Calculated properties

Formula & Space group & Case & Method & Remark & Result \\
\hline
CdHg$_{2}$S$_{3}$ (cadmium mercury sulfide) & Cmc2$_{1}$, orthorhombic & (100) surface plane, slab thickness = 6.2 Å & MS1 & - & electron affinity 3.88 eV \\
Mg$_{3}$Ga intermetallic & P$\bar{6}$m2, hexagonal & (11$\bar{2}$0) surface plane, slab thickness = 6.4 Å & GGA-PBEsol & - & work function 3.60 eV \\
Mg$_{3}$La$_{3}$Pd$_{2}$In intermetallic & P$\bar{6}$2m, hexagonal & (10$\bar{1}$0) surface plane, slab thickness = 19.6 Å & MS-B86bl & doubtful: it includes the strain energy of another functional's geometry & surface energy 0.93 J/m2 \\
LaBiAl$_{2}$O$_{6}$ (lanthanum bismuth aluminum oxide) & Imm2, orthorhombic & Ti-on-Bi substitution (TiBi), 1 out of 4 & GGA-PBEsol & - & net spin moment of the cell 1 μB; largest spin moment on one atom 0.675 μB \\
CaPdPtGe$_{2}$ (calcium palladium platinum germanide) & P4/nmm, tetragonal & - & r²SCAN & - & volume 18.8 Å³/atom \\
Zr$_{2}$CoGa$_{3}$ intermetallic & - & (10$\bar{1}$0) slab, ≈9-Å-thick layer with the outermost Ga substituted by Al, indices in the ordered crystal's lattice basis & LDA & - & work function 3.98 eV \\
Ca$_{4}$Al$_{5}$NiO$_{13}$ (calcium aluminum nickel oxide) & P1, triclinic & small pair separation & HSE & - & calculated widest gap near the Fermi level 3.417 eV; calculated gap between filled and empty levels 3.417 eV; net spin moment of the cell 6 μB; largest spin moment on one atom 2.084 μB; interaction energy of the pair (negative for attraction) -0.041 eV \\
CaBiSbO4 & C2/m & - & r²SCAN & - & hole mass (harmonic mean over directions) 2.349 m_e \\